[r2SCAN molecular dynamics] HfO2, recoiling Hf atom, monoclinic baddeleyite structure, axes a < b < c, β = 99°, bonded to 7 O, 192-atom cell at 0 K, kicked about 3° off [001], 31° from pointing at a bonded neighbour, on a line that passes 1.1 Å from the O atom 1.8 Å ahead (remark: this method missed its lab check in oxides; from the kinematics of one head-on collision with a free atom): lowest H ion impact energy that can deliver the threshold recoil for any residual damage = 1670 eV, lowest He ion impact energy that can deliver the threshold recoil for any residual damage = 436 eV, lowest B ion impact energy that can deliver the threshold recoil for any residual damage = 174 eV, lowest F ion impact energy that can deliver the threshold recoil for any residual damage = 108 eV, lowest Ar ion impact energy that can deliver the threshold recoil for any residual damage = 62.6 eV, lowest As ion impact energy that can deliver the threshold recoil for any residual damage = 44.9 eV
[PBE0-D3(BJ)//ωB97X-D3(BJ)] gaseous HfH3, name: hafnium trihydride (remark: a ground state's spin is unsure): adiabatic electron affinity (AEA) = 0.51 eV
[DFT (PBEsol)] a 6-atom In cluster on Rh(111), lowest flat-lying form: shortest In-In distance in the cluster = 3.00 Å, nearest-neighbor distance to a surface Rh atom = 2.62 Å, overall charge state of the cluster from Bader charge analysis = 1.92 e, net spin magnetisation of the cluster by Hirshfeld partitioning = 0.0 Bohr magnetons, adhesion energy relative to the free cluster frozen in its supported geometry (positive = bound) = 13.38 eV
[PW6B95-D3(BJ)//ωB97X-D3(BJ)] metathesis reaction SiHCl₂CH₃ + Al(CH₃)₃ → SiCl₂(CH₃)₂ + AlH(CH₃)₂ in the gas phase (remark: not checked against measurements): enthalpy of reaction at 298 K = -13.0 kJ mol⁻¹
[harmonic transition-state theory on optB88-vdW//rev-vdW-DF2] elementary step HCOOH* → COOH* + H* on the Ru(0001) surface precovered by 1.9 chd nm⁻², 1.59 nm² cell, chd: 1,3-cyclohexadiene (remark: the same calculation in rev-vdW-DF2 missed its lab check on clean surfaces' barriers): log10 k_fwd (s⁻¹) at 200 °C = 9.5, log10 k_fwd (s⁻¹) at 300 °C = 10.0, log10 k_fwd (s⁻¹) at 400 °C = 10.4, log10 of the reverse rate coefficient in s⁻¹ per surface site at 300 °C, for unit coverages of the reacting species = 4.8
[r2SCAN ΔSCF on HSE06 geometries] orthorhombic Hf₀.₅Zr₀.₅O₂(100) film on an amorphous SiO₂ substrate, Hf atom (bonded to 7 O at 1.98 to 2.68 Å and 1 H at 2.04 Å; bonded to the added H; 0.8 Å into the orthorhombic Hf0.5Zr0.5O2 from the interface) at an O vacancy with added H (charge +1; 0.8 Å into the orthorhombic Hf0.5Zr0.5O2 from the interface) in a stack (remark: atoms' shifts narrowly missed their lab check; one small model of the interface; the alloy is an ordered stand-in; the frozen core made Hf's shifts 21% too large in test molecules): defect-induced shift in the Hf 4f binding energy of the same atom = 0.42 eV
[LC-ωPBE] C adatom sitting over a second-layer C, with a dangling bond and three Si back-bonds, near the SiO₂ interface on polar 4H-SiC faces, 0.5 Å into the amorphous SiO2 from interface 1, the Si face, (0001), of 4H-SiC against SiO2, total charge 0, reaction: C• + H2 → C-H + H (remark: one path at one site in one model; the same calculation in HSE06 missed its lab check): ΔE of reaction, isolated reactants to isolated products = -0.19 eV
[r2SCAN+rVV10] bare β-Si₃N₄ (0001) surface, N atom (bonded to C and W, and to Si of the surface) of intact adsorbed W(NtBu)2(NMe2)2, 0.67 nm⁻² coverage (remark: the surface is metastable, as it has a lower form; partly dissociated, with a bond stretched by over 18%): bond distance R(N–C) = 1.50 Å, bond distance R(N–W) = 2.02 Å, N–Si bond length to the surface = 1.73 Å, vertical position with respect to the top non-H surface atom prior to adsorption = 1.4 Å
[hybrid DFT (HSE06)] N replacing O near the interface of an amorphous Al₂O₃ layer on amorphous InGaZn₄O₇, distance to interface 1 = 2.2 Å, in a-InGaZn₄O₇, Zn coordination number 4 (remark: one site in one model): spin-only total magnetic moment of the supercell, charge state +5 = 0.00 Bohr magnetons, d_min of the N atom (bond to O, q = +5) = 1.232 Å, intrinsic atomic orbital (IAO) partial charge of N in charge state +5 = 0.25 e
[rev-vdW-DF2] reaction Co(Me-amd)2* → Co(CH3NC(CH2)NCH3)(Me-amd)* + H* on Si-terminated CoSi2(111) precovered with 6.1 I per nm², 1.49 nm² cell, Me-amd: N,N'-dimethylacetamidinate (remark: the surface itself rearranges; the search may have missed a lower arrangement of the layer): C-H separation at the saddle point for the dissociating bond = 1.69 Å, rigid-slab imaginary frequency at the first-order saddle point, given as a positive number = 1236 cm⁻¹, net Bader charge on the adsorbate in the activated complex = -0.04 e, ZPE correction to the forward barrier = -0.16 eV
[r2SCAN+rVV10] hydroxylated rutile-SnO₂(110) carrying 4.7 terminal OH nm⁻² and 4.7 bridging OH nm⁻², reaction O-H* + O-Sn(OMe)3* → (O)2Sn(OMe)2* + MeOH (later ligand exchange; following O-H* + Sn(OMe)4 → O-Sn(OMe)3* + MeOH; the grafted Sn is bonded to one O and one OH of the surface), surface cell area 1.29 nm² (remark: sensitive to the slab's thickness; the starting surface has a lower form): Bader charge of reacting H (TS) = 0.62 e, Bader charge of reacting Sn (TS) = 2.50 e
[DFT (r2SCAN)] Hf₀.₅Zr₀.₅O₂ in the polar orthorhombic Pca2_1 structure with Se substituted on 6.25% of the anion sites, fully relaxed, single Hf₁₆Zr₁₆O₆₀Se₄ SQS (remark: not checked against measurements): average high-frequency dielectric constant ε∞ = 5.49
[rev-vdW-DF2] SiH₃CH₃/Si-terminated NbSi₂(101̄2) with an Cl precoverage of 9.1 nm⁻², 1.53 nm² surface supercell (remark: the surface itself rearranges; an adsorbed state may be short-lived; the layer has a lower arrangement that the search missed; the search may have missed a lower arrangement of the layer; may include a further rebuilding of the surface): intramolecular C–H bond length of the adsorbed species = 1.10 Å, intramolecular C–Si bond length of the adsorbed species = 1.88 Å, maximum Si–H bond distance in the adsorbate = 1.50 Å
[rev-vdW-DF2] bond-breaking step CH₃CH₂OH* → CH₂CH₂OH* + hydrogen adatom on molybdenum (110) with a preadsorbed C₆H₆ density of 1.7 nm⁻², 1.75 nm² surface supercell (remark: this method missed its lab check on clean surfaces' barriers; the clean surface's cell may differ in width): ETS(covered) − ETS(clean), both relative to the gas phase = 0.22 eV
[rev-vdW-DF2] η2-CuAl(001) (Al/Cu-terminated, axes b < c < a) with an adlayer of H atoms, 1.23 nm² surface supercell (remark: not checked against measurements; lies above a mixture of thinner and denser layers in rev-vdW-DF2): integral formation energy per adsorbate at 10.6 nm⁻², referred to gaseous H₂ = 0.01 eV
[DFT (r2SCAN)] an extra Co atom in amorphous MgSiO3, charge +1, mean over cells' lowest sites (remark: this method missed its lab check; a learned potential made the glass): nearest-neighbor distance of Co = 1.87 Å